First-principles data

W2RhIr in Pmm2 by r²SCAN → wavelength at the reflectance minimum 610 nm, R at the reflectance dip 49 %